Computed values

DFT (r2SCAN) run on NiIr2 [Immm, orthorhombic], (110)-oriented surface, no spin finished: surface energy γ = 2.32 J/m2
DFT (r2SCAN) run on CaCu5-type YCo5, (21-30)-oriented surface finished: surface energy γ = 1.98 J/m2
DFT (r2SCAN) run on LaNi5Ge2 [Immm, orthorhombic], (013)-oriented surface, no spin finished: surface energy γ = 1.42 J/m2
DFT (r2SCAN) run on OsGe [P2_13, cubic], (201)-oriented surface finished: surface energy γ = 1.88 J/m2
DFT (r2SCAN) run on CaW2Al4 [I4/mmm, tetragonal], (321)-oriented surface finished: surface energy γ = 1.89 J/m2
DFT (r2SCAN) run on CoC4N2H4Cl2 [Cmmm, orthorhombic], (010)-oriented surface finished: surface energy γ = 0.06 J/m2
r2SCAN+rVV10 run on tin(II) bromide (SnBr2) [Pnma, orthorhombic], (201)-oriented surface finished: surface energy γ = 0.19 J/m2
r2SCAN+rVV10 run on BiNiSe [P2_13, cubic], (100)-oriented surface, no spin finished: surface energy γ = 0.72 J/m2
DFT (r2SCAN) run on W2B [I4/mcm], (103) surface finished: surface energy γ = 3.45 J/m2
r2SCAN+rVV10 run on YSb3S6 [P2_1/m, monoclinic], (100)-oriented surface (remark: perhaps lowered by a distortion) finished: surface energy γ = 0.30 J/m2
DFT (r2SCAN) run on β-B2O3 [Cmc21], (110) surface finished: surface energy γ = 0.63 J/m2 [expt.: B2O3 (phase not stated): mean surface energy 0.096 J/m² (solid)]
r2SCAN+U run on NiAsO3 [P1], (10-1) surface (remark: may be polar) finished: surface energy γ = 0.88 J/m2
r2SCAN+rVV10 run on PbAl2Br8 [C2/m, monoclinic], (100)-oriented surface finished: surface energy γ = 0.13 J/m2
DFT (r2SCAN) run on YRu2Al10 [Cmcm], (110) surface finished: surface energy γ = 1.59 J/m2
DFT (r2SCAN) run on SrAl(BO3)F2 [P-62c, hexagonal], (0001)-oriented surface finished: surface energy γ = 0.78 J/m2
DFT (r2SCAN) run on triclinic Mn4Al11, (101)-oriented surface finished: surface energy γ = 1.47 J/m2
DFT (r2SCAN) run on Zr2Fe3Si [P63/mmc], (21-30) surface finished: surface energy γ = 2.43 J/m2
DFT (r2SCAN) run on niter (potassium nitrate), (210)-oriented surface finished: surface energy γ = 0.17 J/m2
DFT (r2SCAN) run on Ta3B2 [P4/mbm], (201) surface finished: surface energy γ = 3.26 J/m2
DFT (r2SCAN) run on AlB2-type YB2 [P6/mmm], (11-22) surface finished: surface energy γ = 1.99 J/m2
DFT (r2SCAN) run on Cu2GaAlS4 [I-4, tetragonal], (110)-oriented surface finished: surface energy γ = 0.59 J/m2
DFT (r2SCAN) run on Dy2CO [I41/amd], (105) surface finished: surface energy γ = 1.41 J/m2
DFT (r2SCAN) run on Nb4Pd5 [I4/mmm, tetragonal], (210)-oriented surface finished: surface energy γ = 2.03 J/m2
r2SCAN+rVV10 run on CdCrO4 [Cmcm], (112) surface, no spin finished: surface energy γ = 0.60 J/m2
DFT (r2SCAN) run on Ca4Al6O12Te [I-43m, cubic], (321)-oriented surface (remark: may be polar) finished: surface energy γ = 1.35 J/m2
DFT (r2SCAN) run on ordered Ba0.5Ca0.5Te2 [P4/nbm, tetragonal], (112)-oriented surface finished: surface energy γ = 0.38 J/m2
DFT (r2SCAN) run on Sc2V3O8 [C2, monoclinic], (201)-oriented surface (remark: may be polar) finished: surface energy γ = 1.00 J/m2
r2SCAN+rVV10 run on S [R-3], (3-1-21) surface finished: surface energy γ = 0.18 J/m2
DFT (r2SCAN) run on GdAgTe2 [P-42_1m, tetragonal], (100)-oriented surface (remark: perhaps lowered by a distortion) finished: surface energy γ = 0.41 J/m2
DFT (r2SCAN) run on PbPtTe [P213], (110) surface finished: surface energy γ = 0.61 J/m2
DFT (r2SCAN) run on Dy2MgTiO6 [P2_1/c, monoclinic], (010)-oriented surface finished: surface energy γ = 1.45 J/m2
DFT (r2SCAN) run on Sr2PtN2 [I4/mmm, tetragonal], (211)-oriented surface finished: surface energy γ = 0.81 J/m2